tetragonal CuHg₂GaTe₄ (space group I4̄2m, #121) / r2SCAN + spin-orbit coupling (remark: The undoped crystal's own electrons and holes change the coefficient by 10 μV/K or more up to 10¹⁹ per cm³ at 300 K, up to 10¹⁹ at 600 K and up to 10²⁰ at 900 K, and the second set's often at heavier doping and lower temperature too. Those values, of which some even have their sign reversed, hang on the gap, and on giving electrons and holes the same relaxation time. r2SCAN usually makes a gap too narrow) / σ/τ at zero doping and T = 300 K: 0.33 ×10¹⁸ per Ω m s / σ/τ at zero doping and T = 600 K: 1.1 ×10¹⁸ per Ω m s / σ/τ at zero doping and T = 900 K: 2.0 ×10¹⁸ per Ω m s
monoclinic Na₂Cu₂TeO₆ (space group C2/m, #12) / r2SCAN / highest lattice vibrational frequency: 715 cm^-1 / highest longitudinal-optic mode frequency at the Brillouin zone centre: 715 cm^-1 / first moment of the normalized phonon density of states: 339 cm^-1 / Debye temperature from the first moment of the phonon density of states: 651 K / largest gap in the vibrational density of states (VDOS): 23 cm^-1 / vibrational zero-point energy: 63.1 meV/atom
Ag2HgGeSe2S2 (space group C2) / r2SCAN+rVV10 and r2SCAN (remark: signs depend on the cell's orientation) / piezoelectric charge coefficient d34: -21.4 pC/N / piezoelectric charge coefficient d36: 23.9 pC/N
rhombohedral Mg₂ZnRuO₆ (space group R3, #146) / r2SCAN / first moment of the normalized phonon density of states: 361 cm^-1 / Debye temperature from the first moment of the phonon density of states: 693 K / largest gap in the vibrational density of states (VDOS): 23 cm^-1 / vibrational zero-point energy: 67.2 meV/atom / specific heat at constant volume at 298 K: 0.613 kJ/(kg K)